First-principles data

formula; case; method; remark; log10 of the uptake rate on Mo(110) over that on Ta2O5 (250 °C); log10 of the uptake rate on Mo(110) over that on Ta2O5 (400 °C); log10 of the uptake rate on Mo(110) over that on Ta2O5 (550 °C)
clean Mo(110) compared with amorphous Ta2O5 with an OH density of 4.7 nm⁻²; initial uptake of MoO2Cl2 with no inhibitor, under 10 Pa of precursor; transition-state theory on optB88-vdW//r2SCAN+rVV10 (no better than guessing on published processes); "r2SCAN+rVV10 missed its lab check on sticking probabilities; first steps on ideal surfaces, not a film's selectivity; one patch of a glass that a learned potential made; the slab has a lower form; this approach missed its lab check on selectivity; uptake on Mo(110) may be too high; uptake on Ta2O5 may be too high"; 0.0; 0.0; 0.1